Computed values

hybrid DFT (HSE06) predicts that the (11-20) surface of ilmenite-type nickel titanium trioxide (10.0 Å thick layer) (remark: not the ground state) has a surface energy σ of 1.41 J m⁻².
DFT-PBEsol gives the (110) surface of ZrPd5In4 [P4/mmm] (4.7 Å film) a surface energy σ of 1.01 J m⁻².
DFT (r2SCAN) predicts that the (001) surface of SrSi2-type barium silicide (5.0 Å thick layer) has a surface energy σ of 0.74 J m⁻².
r2SCAN+SOC gives the (010) surface of HgZn4S2Te3 [Cm] (6.2 Å film) (remark: doubtful: it includes the strain energy of another functional's geometry) a surface energy σ of 0.30 J m⁻².
TM gives the (110) surface of ZrMoO4 [I4_1/amd] (8.8 Å thick layer) (remark: doubtful: it includes the strain energy of another functional's geometry) a surface energy σ of 1.69 J m⁻².
PET-OMAD-S (machine-learned potential) predicts that the (001) surface of ScHfZr2 [Pnma] (19.2 Å thick layer) has a surface energy σ of 1.78 J m⁻².
DFT-PBEsol gives the (110) surface of MgSc5Ir4 [P4/mmm] (6.6 Å thick layer) a surface energy σ of 1.70 J m⁻².
rMS-RPBEl predicts that the (010) surface of InAl4PAs4 [Cm] (4.0 Å thick layer) (remark: doubtful: it includes the strain energy of another functional's geometry) has a surface energy σ of 0.53 J m⁻².
TM gives the (110) surface of Ba3Au [Cmcm] (4.2 Å thick layer) (remark: doubtful: it includes the strain energy of another functional's geometry) a surface energy σ of 0.51 J m⁻².
PET-OMAD-S (machine-learned potential) predicts that the (100) surface of Ru6Pt [C2/m] (4.4 Å thick layer) has a surface energy σ of 2.68 J m⁻².
DFT-PBEsol predicts that the (100) surface of Sr2Pd2Al [Fdd2] (10.2 Å film) has a surface energy σ of 0.96 J m⁻².
hybrid DFT (HSE06) predicts that the (110) surface of MnFe2Ga [Fm-3m] (4.0 Å film) (remark: not the ground state; doubtful: it includes the strain energy of another functional's geometry) has a surface energy σ of 1.57 J m⁻².